First-principles data

Calculations on antipolar orthorhombic (Pbca) HfO2 with Al on 12.5% of the cation sites, Si on 6.25% of the cation sites and compensating vacancies on 3.12% of the O sites (stress-free, one quasi-random Hf26Al4Si2O62 cell) with r2SCAN (remark: not checked against measurements) yield a theoretical band-gap energy (counting any defect levels) of 4.40 eV.
With RPBE//rev-vdW-DF2, we obtain for the reaction Rh(EtCp)(chd)* → Rh(cyclo[CH2CHCHCHCHCH])(EtCp)* + H* on Rh(111) precovered with 10.2 H per nm² (1.57 nm² cell, chd: 1,3-cyclohexadiene) (remark: any barrier to entering the layer is left out) a transition-state energy referenced to the vapour-phase reactant of 1.35 eV.
Calculations on H loss from adsorbed SiH3Cl to give SiH2Cl* and H* on the Co/Si termination of CoSi(100) after preadsorption of 4.3 PF3/nm² (1.17 nm² surface supercell) with rev-vdW-DF2 (remark: this method missed its lab check on clean surfaces' barriers; it may split as it lands) yield an activation energy from the adsorbed reactant of 0.11 eV.
With RPBE//rev-vdW-DF2, we obtain for Co(PF3)4/CoSi2(110) with mixed Co/Si termination (remark: the same calculation in rev-vdW-DF2 missed its lab check; some starts fell apart, so it may be short-lived) an energy of formation from Co(s), HF(g), PH3(g) and H2(g) of -4.24 eV.
With r²SCAN+rVV10, we obtain for a Mn monomer at a close-packed step on Al(100) (remark: this method missed its lab check on metal adatoms; one such structure, met by chance) an atomic adsorption energy with respect to the isolated atom, once incorporated into or reconstructing the surface of -3.261 eV.
Calculations on the reaction Si3H8* → SiH3SiH2SiH2* + H* on Si-terminated MnP-type RhSi(011) (axes b < a < c) precovered with 10.1 F per nm² (1.58 nm² surface supercell) with optB88-vdW//rev-vdW-DF2 (remark: the same calculation in rev-vdW-DF2 missed its lab check on clean surfaces' barriers; the layer has a lower arrangement that the search missed; the surface itself rearranges; counts from the reactant's rearranged layer; may include a further rebuilding of the surface; a lower path, on which other bonds change too, may exist; the barrier may be too low, as DFT didn't follow the whole path; the clean surface was searched harder than the layer; DFT didn't follow the whole path; it binds differently on the clean surface) yield a transition-state destabilisation relative to the clean surface, both energies referenced to the gas (positive = less stable) of 0.05 eV.
With harmonic transition-state theory on optB88-vdW//rev-vdW-DF2, we obtain for the reaction Ru(CO)5* → Ru(CO)4* + CO* on Ru(0001) precovered with 7.5 H per nm² (1.59 nm² cell) (remark: the same calculation in rev-vdW-DF2 missed its lab check on clean surfaces' barriers; a ligand is bound by another atom than usual; it may split as it lands; may be too fast, as any rise to the separated fragments isn't counted) a log10 of the forward rate constant in s⁻¹ at 200 °C of 10.9, a log10 of the forward rate constant in s⁻¹ at 300 °C of 11.2 and a log10 of the forward rate constant in s⁻¹ at 400 °C of 11.4.
With HSE06 (partly with r²SCAN force constants) + T-matrix and Boltzmann transport, we obtain for oxygen-site selenium in bixbyite indium oxide (space group Ia-3) (q = +4, Se relaxed off-site to a vacancy–interstitial-like geometry, no electron–phonon scattering, defect density 1e20 cm⁻³) (remark: the same calculation in r2SCAN missed its lab check on dopants that give free carriers) a lattice thermal conductivity κL at 300 K in the mass-only approximation for defect scattering of 12.4 W/m·K.
With PBEsol ΔSCF on r²SCAN+rVV10 geometries, we obtain for a surface Ni atom (bonded to 4 Si, and to N of the adsorbate; 0.3 Å above the adsorbate-free surface's top heavy atom) beside reacted Ta(NMe2)5 (split into C8H24N4Ta (on Ni and Si) and C2H6N (on Ni and Si)) on pristine (010) facet of Pnma NiSi (smallest lattice constant b) (surface coverage 0.44 nm⁻²) (remark: its lab check passed, but had no case like this; the thin slab distorts; the surface is metastable, as it has a lower form; its calibration, in a metal, may not carry over; other products may be lower) a Ni 2p3/2 core-level binding energy (CLBE, Fermi-level reference, aligned to one measured peak) of 852.80 eV.
With PBEsol, we obtain for a perovskite BaZrO3 supercell of 8 formula units with 2 Ba replaced by Na and 1 O removed (most stable configuration found, relaxed to zero stress, Pmm2, apc ≤ bpc ≤ cpc) (remark: not checked against measurements; includes local shifts around the defects) an average Zr polar off-centering along a of 0.022 angstrom, an average Zr polar off-centering along b of 0.000 angstrom and an average polar displacement of Zr along c of 0.000 angstrom.
With DD-r²SCAN, we obtain for titanium-site copper in rutile titanium dioxide (spin state with total moment 2 μB for defect charge -1 and 1 μB for defect charge -2) (remark: depends on the cell's size; such values missed their lab check) a full width at half maximum of the emission band at 0 K for electron capture at charge -1 of 0.44 eV.
Calculations on oxygen-site sulfur in β-gallium oxide (space group C2/m) (charge +3, spin 1/2, on the O site with 3 Ga at a mean 1.91 Å, about C1 symmetry, nucleus: Ga with 5 O at 1.88 to 2.03 Å, 2.92 Å from the atom with the most spin) with HSE06 (remark: this charge is never the stable one; the isotropic part lacks core polarization) yield an A_iso(⁶⁹Ga) of -19.6 MHz and a ⁶⁹Ga anisotropic hyperfine parameter b (A∥ = a + 2b) of 1.08 MHz.
With PBEsol, we obtain for PtCoO2 (platinum cobalt oxide) (space group R-3m) (delafossite structure, loaded in tension along [10-10] with transverse and shear stresses relaxed) (remark: the same calculation in r2SCAN missed its lab check) an ideal tensile strength σ_ideal at the first Cauchy stress maximum of 32.4 GPa.
With RPBE on r²SCAN+rVV10 geometries, we obtain for a ferroelectric o-phase (Pca21) HfO2 (001) layer between two grounded W (110) contacts (8 cation planes thick, bcc W strained to fit the film, abrupt single-domain model, polarization counted from cubic fluorite, with 1/2 O removed and 1/2 N added for each outermost cation at its top interface, polarized away from the top interface) (remark: the same calculation in HSE06 missed its lab check) an n-type Schottky barrier with polarisation pointing away from the interface of 1.65 eV, an electron SBH at the interface on the head side of the polarization vector of 2.18 eV, a p-type SBH (polarization away from the interface) of 2.94 eV and a hole Schottky barrier height with polarization pointing toward the interface of 2.41 eV.
With HSE06-D3//r²SCAN+rVV10, we obtain for aniline adsorbed on bare zinc-blende ZnS(110) (molecular adsorption, coverage 0.82 nm⁻²) (remark: the same calculation in r2SCAN+rVV10 missed its lab check) an energy of adsorption, negative when adsorption is favorable of -1.42 eV.
With r²SCAN+rVV10, we obtain for the band of the antisymmetric C-H stretch of CH3 bonded to Ga (2 modes per cell) at the reacting site after the step O-GaMe2* + H2O → O-GaMe(OH)* + CH4 (earlier: GaMe3 binds at O-H and loses Me as CH4) on amorphous InGaZnO4 with 6.9 OH per nm² (1.2 nm² cell) (remark: not checked against measurements; one small patch, and a learned potential made the glass; the product may have lower forms) an IR intensity per cell from the dynamic dipole normal to the surface of 0.3 km/mol.